Computed values

| crystal | case | method | remark | Eth (thermochemical, 0 K) [eV] |
|---|---|---|---|---|
| gas-phase dissociative ionization e⁻ + GaMe(SMe) → Ga(SMe) + CH3⁺ + 2 e⁻ | - | PBE0-D3(BJ)//ωB97X-D3(BJ) | not checked against measurements | 11.23 |
| electron-impact cracking of InHBr gas to InH⁺ + Br + 2e⁻ | - | ωB97M-V//ωB97X-D3(BJ) | not checked against measurements | 10.16 |
| the gas-phase dissociative ionization e⁻ + HfS → Hf + S⁺ + 2 e⁻ | - | CCSD(T)//ωB97X-D3(BJ) | not checked against measurements; includes a large, rough spin-orbit shift; an atom's spin-orbit lowering may be too small | 16.28 |
| dissociative electron attachment to gas-phase MoO2F2 yielding O⁻ and MoOF2 | - | r²SCAN-D4//ωB97X-D3(BJ) | not checked against measurements | 5.19 |
| gas-phase TiCl4⁺ production via e⁻ + TiCl4(CO) → TiCl4⁺ + CO + 2e⁻ | - | PBE0-D3(BJ)//ωB97X-D3(BJ) | not checked against measurements | 11.19 |
| gas-phase ion-pair formation e⁻ + Si(allyl)Me3 → Si(allyl)Me2⁺ + CH3⁻ + e⁻ | - | ωB97M-V//ωB97X-D3(BJ) | not checked against measurements | 9.65 |
| fragmentation of an isolated HfCl4(PH3) molecule into HfCl4⁻ and PH3 upon electron attachment | - | B2GP-PLYP-D3(BJ)//ωB97X-D3(BJ) | not checked against measurements | -0.55 |
| gas-phase ion-pair formation e⁻ + ZrCl3(SMe) → ZrCl2(SMe)⁺ + Cl⁻ + e⁻ | - | r²SCAN-D4//ωB97X-D3(BJ) | not checked against measurements | 8.62 |
| electron-impact fragmentation of Ir(CO)(N2) gas into the anion Ir(CO)⁻ and the cation N2⁺ | - | CCSD(T)//ωB97X-D3(BJ) | not checked against measurements; includes a large, rough spin-orbit shift | 15.14 |
| electron-impact polar dissociation of PBr gas to Br⁻ + P⁺ | - | ωB97M-V//ωB97X-D3(BJ) | not checked against measurements | 9.77 |
| the gas-phase dissociative ionization e⁻ + BF3(thf) → BF2(thf) + F⁺ + 2 e⁻ | thf: tetrahydrofuran | ωB97M-V//ωB97X-D3(BJ) | not checked against measurements | 24.96 |
| gas-phase ion-pair dissociation e⁻ + RuF3 → RuF2⁺ + F⁻ + e⁻ | - | PBE0-D3(BJ)//ωB97X-D3(BJ) | not checked against measurements | 10.26 |
| gas-phase dissociative ionization e⁻ + GaH2(OEt) → GaH2⁺ + OEt + 2 e⁻ | - | B2GP-PLYP-D3(BJ)//ωB97X-D3(BJ) | not checked against measurements; a structure keeps a stray imaginary mode | 11.04 |
| gas-phase dissociative ionization e⁻ + nPrCOOH → nPr⁺ (rearranged) + HOCO + 2 e⁻ | parent molecule: butyric acid | CCSD(T)//ωB97X-D3(BJ) | - | 11.31 |
| gas-phase EI fragmentation pathway RuOCl2 + e⁻ → RuCl2 + O⁺ + 2e⁻ | - | PBE0-D3(BJ)//ωB97X-D3(BJ) | not checked against measurements; a ground state's spin is unsure | 17.88 |
| electron-impact cracking of CH2ClCH2Cl gas to CH2ClCHCl⁺ + H + 2e⁻ | parent molecule: 1,2-dichloroethane | ωB97M-V//ωB97X-D3(BJ) | - | 12.20 |
| dissociative electron attachment to gas-phase IrOI yielding O⁻ and IrI | - | PBE0-D3(BJ)//ωB97X-D3(BJ) | not checked against measurements; a ground state's spin is unsure | 3.41 |
| gas-phase ion-pair dissociation e⁻ + MoO2Br → MoOBr⁺ + O⁻ + e⁻ | - | ωB97M-V//ωB97X-D3(BJ) | not checked against measurements; unsure, as CCSD(T) disagrees | 12.74 |
| the gas-phase dissociative electron attachment e⁻ + GeF2Cl → GeF2⁻ + Cl | - | r²SCAN-D4//ωB97X-D3(BJ) | not checked against measurements | 0.99 |
| gas-phase EI fragmentation pathway BiCl3 + e⁻ → BiCl2 + Cl⁺ + 2e⁻ | - | r²SCAN-D4//ωB97X-D3(BJ) | not checked against measurements | 16.16 |
| the gas-phase ion-pair formation e⁻ + C4F10 → n-C3F7⁻ + CF3⁺ + e⁻ | parent molecule: decafluorobutane | ωB97M-V//ωB97X-D3(BJ) | not checked against measurements | 10.80 |
| the gas-phase dissociative electron attachment e⁻ + InMe2(SH) → InMe2⁻ + SH | - | r²SCAN-D4//ωB97X-D3(BJ) | not checked against measurements | 2.14 |
| the gas-phase ion-pair formation e⁻ + ClO2F → ClOF⁺ + O⁻ + e⁻ | - | ωB97M-V//ωB97X-D3(BJ) | not checked against measurements | 12.19 |
| gas-phase dissociative attachment (e + NbO(NH2)2 → NH2⁻ + NbO(NH2)) | - | CCSD(T)//ωB97X-D3(BJ) | not checked against measurements; some of this molecule's thresholds have a large triples correction | 3.89 |